Simulation summary

Formula	Theory	Remark	Substitution energy (Pt taken from solid Pt, Mo returned to solid Mo) [eV]	Segregation energy (from the like site 4.6 Å deep, negative if this site is favored) [eV]
substitutional Pt atom in the top layer of Mo(100)	r2SCAN+rVV10 on rescaled rev-vdW-DF2 geometries	the same calculation in rev-vdW-DF2 missed its lab check on pure metals	-1.59	-1.76